{"compound": "ordered Ba₂.₅Sr₂.₅Mg", "space_group": "No. 12", "system": "scandium substituting for strontium (13-fold site), 1 in 15", "method": "r2SCAN meta-GGA", "lattice constant a [Å]": 18.38, "lattice constant b [Å]": 6.229, "lattice constant c [Å]": 12.46, "mean distance from the doped site to its 13 nearest neighbours [Å]": 4.082, "change in volume per atom [%]": -2.604}
{"compound": "PtPdTe2Se2", "space_group": "Pc", "system": "Br substituting for Te (next to 1 Pd, 2 Pt and 1 Se), 1 in 8", "method": "DFT (PBEsol)", "lattice constant a [Å]": 6.350, "lattice constant b [Å]": 6.344, "lattice constant c [Å]": 6.366, "mean distance from the doped site to its 4 nearest neighbours [Å]": 2.827, "change in volume per atom [%]": -0.117}
{"compound": "Ga₆N₅P", "space_group": "No. 146", "method": "r2SCAN meta-GGA", "lattice constant a [Å]": 5.705, "lattice constant c [Å]": 16.14}
{"compound": "CsLaTe₂", "space_group": "No. 194", "system": "bismuth substituting for tellurium, 6.25% Bi", "method": "r2SCAN meta-GGA", "lattice constant a [Å]": 4.757, "lattice constant c [Å]": 17.96, "mean distance from the doped site to its 3 nearest neighbours [Å]": 3.346, "change in volume per atom [%]": 0.362}
{"compound": "Zn₂GaNO₂", "space_group": "No. 36", "method": "r2SCAN meta-GGA", "lattice constant a [Å]": 9.606, "lattice constant b [Å]": 5.590, "lattice constant c [Å]": 5.230}
{"compound": "TiCo₂Al₅", "space_group": "No. 139", "method": "DFT (PBEsol)", "lattice constant a [Å]": 3.878, "lattice constant c [Å]": 14.33}
{"compound": "FeCoPd₂P₂", "space_group": "No. 115", "system": "arsenic substituting for phosphorus, 1 in 8", "method": "r2SCAN meta-GGA", "lattice constant a [Å]": 3.622, "lattice constant c [Å]": 5.802, "mean distance from the doped site to its 5 nearest neighbours [Å]": 2.307, "change in volume per atom [%]": 1.351}
{"compound": "NiO", "space_group": "No. 225", "system": "gold substituting for nickel, 12.5% Au", "method": "r2SCAN meta-GGA", "remark": "not the ground state", "lattice constant a [Å]": 4.260, "mean distance from the doped site to its 6 nearest neighbours [Å]": 2.306, "change in volume per atom [%]": 5.173}
{"compound": "ordered Sn₀.₂Ge₀.₈", "space_group": "No. 74", "system": "gallium substituting for tin, 1 in 6", "method": "r2SCAN meta-GGA", "lattice constant a [Å]": 4.119, "lattice constant b [Å]": 4.091, "lattice constant c [Å]": 29.39, "mean distance from the doped site to its 4 nearest neighbours [Å]": 2.457, "change in volume per atom [%]": -1.684}
{"compound": "Y2Pt4InGe3", "space_group": "C222", "system": "Ga substituting for Ge (8-fold site), 1 in 9", "method": "DFT (PBEsol)", "lattice constant a [Å]": 5.760, "lattice constant b [Å]": 5.792, "lattice constant c [Å]": 11.15, "mean distance from the doped site to its 8 nearest neighbours [Å]": 2.781, "change in volume per atom [%]": -0.026}
{"compound": "In₄GaAlSb₆", "space_group": "No. 25", "system": "cadmium substituting for indium (site 2 of 4), 1 in 8", "method": "r2SCAN meta-GGA", "lattice constant a [Å]": 5.559, "lattice constant b [Å]": 5.852, "lattice constant c [Å]": 9.605, "mean distance from the doped site to its 8 nearest neighbours [Å]": 3.159, "change in volume per atom [%]": -0.622}
{"compound": "IrSiTe", "space_group": "No. 14", "method": "HSE06 hybrid DFT", "lattice constant a [Å]": 6.310, "lattice constant b [Å]": 6.259, "lattice constant c [Å]": 6.332, "density [g/cm³]": 10.10, "mean distance to the nearest neighbour [Å]": 2.454, "β of the conventional cell [°]": 113.8}
{"compound": "chalcopyrite-type ZnGeP₂", "system": "cadmium substituting for zinc, 1 in 10", "method": "r2SCAN meta-GGA", "lattice constant a [Å]": 5.475, "lattice constant c [Å]": 10.75, "mean distance from the doped site to its 4 nearest neighbours [Å]": 2.511, "change in volume per atom [%]": 1.254}
{"compound": "Hf₃Te₂", "space_group": "No. 139", "system": "iron substituting for hafnium (13-fold site), 1 in 15", "method": "r2SCAN+rVV10", "lattice constant a [Å]": 3.672, "lattice constant c [Å]": 18.19, "mean distance from the doped site to its 13 nearest neighbours [Å]": 3.193, "change in volume per atom [%]": -0.945}
{"compound": "Cu₃PS₄", "space_group": "No. 31", "system": "silicon substituting for sulfur (site 2 of 3), 1 in 16", "method": "r2SCAN meta-GGA", "lattice constant a [Å]": 7.103, "lattice constant b [Å]": 6.361, "lattice constant c [Å]": 6.102, "mean distance from the doped site to its 4 nearest neighbours [Å]": 2.264, "change in volume per atom [%]": 0.525}
{"compound": "Ga₆PAs₅", "space_group": "No. 25", "method": "r2SCAN meta-GGA", "lattice constant a [Å]": 3.981, "lattice constant b [Å]": 11.95, "lattice constant c [Å]": 5.624}
{"compound": "SnGe₂Si₄", "space_group": "No. 44", "method": "r2SCAN meta-GGA", "lattice constant a [Å]": 4.000, "lattice constant b [Å]": 4.005, "lattice constant c [Å]": 39.76}
{"compound": "Li₂LaBiSe₄", "space_group": "No. 10", "system": "chlorine substituting for selenium (next to 2 Bi, 1 La and 3 Li), 1 in 16", "method": "r2SCAN meta-GGA", "lattice constant a [Å]": 7.001, "lattice constant b [Å]": 4.266, "lattice constant c [Å]": 7.259, "mean distance from the doped site to its 6 nearest neighbours [Å]": 3.030, "change in volume per atom [%]": 0.987}
{"compound": "ZnC₄H₄O₄", "space_group": "No. 5", "method": "HSE06 hybrid DFT", "lattice constant a [Å]": 7.586, "lattice constant b [Å]": 6.282, "lattice constant c [Å]": 6.427}
{"compound": "Cs₂TaCl₆", "space_group": "No. 164", "method": "r2SCAN meta-GGA", "lattice constant a [Å]": 7.224, "lattice constant c [Å]": 6.014, "density [g/cm³]": 4.029, "mean distance to the nearest neighbour [Å]": 2.681, "mean distance from Cs to its 12 nearest neighbours [Å]": 3.669}
{"compound": "La₂PdZn", "space_group": "No. 11", "method": "r2SCAN meta-GGA", "lattice constant a [Å]": 6.079, "lattice constant b [Å]": 4.710, "lattice constant c [Å]": 8.030}
{"compound": "RbLiSnF6", "space_group": "P312", "method": "HSE06 hybrid DFT", "lattice constant a [Å]": 5.407, "lattice constant c [Å]": 6.142}
{"compound": "AgGaP₂Se₆", "space_group": "No. 163", "system": "tin substituting for gallium, 1 in 4", "method": "r2SCAN+D3(BJ)", "lattice constant a [Å]": 6.409, "lattice constant c [Å]": 13.32, "mean distance from the doped site to its 6 nearest neighbours [Å]": 2.839, "change in volume per atom [%]": 1.083}
{"compound": "AuAsTe", "system": "(010)-cut slab, about 8 Å thick (on the ordered crystal's own axes)", "method": "DFT (PBEsol)", "lattice constant a [Å]": 4.696, "lattice constant b [Å]": 7.377, "mean distance to the nearest neighbour [Å]": 2.591, "height between the outermost atoms [Å]": 6.549}
{"compound": "Nb₈In", "space_group": "No. 139", "method": "r2SCAN meta-GGA", "lattice constant a [Å]": 9.907, "lattice constant c [Å]": 3.384, "density [g/cm³]": 8.581, "mean distance to the nearest neighbour [Å]": 2.838, "shortest distance between two atoms [Å]": 2.783}
{"compound": "IrRh4", "space_group": "I4/m", "method": "r2SCAN meta-GGA", "lattice constant a [Å]": 6.022, "lattice constant c [Å]": 3.806, "density [g/cm³]": 14.53, "mean distance to the nearest neighbour [Å]": 2.681, "shortest distance between two atoms [Å]": 2.679}
{"compound": "HfTiN2", "space_group": "Pmmn", "method": "r2SCAN meta-GGA", "lattice constant a [Å]": 3.114, "lattice constant b [Å]": 4.397, "lattice constant c [Å]": 6.206, "density [g/cm³]": 9.940, "mean distance to the nearest neighbour [Å]": 2.162, "shortest distance between two atoms [Å]": 2.136}
{"compound": "CaPdCuZn", "space_group": "No. 160", "method": "r2SCAN meta-GGA", "lattice constant a [Å]": 4.293, "lattice constant c [Å]": 14.64, "density [g/cm³]": 5.871, "mean distance to the nearest neighbour [Å]": 2.600, "shortest distance between two atoms [Å]": 2.509}
{"compound": "Co2HfSi2", "space_group": "I4/mmm", "method": "DFT (PBEsol)", "lattice constant a [Å]": 3.689, "lattice constant c [Å]": 9.531}
{"compound": "Cu3AsS4", "space_group": "Pmn21", "system": "Sb substituting for S (site 2 of 3), 1 in 16", "method": "r2SCAN meta-GGA", "lattice constant a [Å]": 7.395, "lattice constant b [Å]": 6.467, "lattice constant c [Å]": 6.211, "mean distance from the doped site to its 4 nearest neighbours [Å]": 2.517, "change in volume per atom [%]": 2.602}
{"compound": "Sr₂TeBr₂", "space_group": "No. 164", "system": "selenium substituting for bromine, 1 in 12", "method": "r2SCAN+D3(BJ)", "lattice constant a [Å]": 4.855, "lattice constant c [Å]": 8.590, "mean distance from the doped site to its 3 nearest neighbours [Å]": 2.999, "change in volume per atom [%]": -0.150}
{"compound": "Be₂Zn₃SSe₄", "space_group": "No. 119", "system": "tellurium substituting for sulfur, 1 in 5", "method": "HSE06 hybrid DFT", "lattice constant a [Å]": 3.835, "lattice constant c [Å]": 27.61, "mean distance from the doped site to its 4 nearest neighbours [Å]": 2.444, "change in volume per atom [%]": 1.701}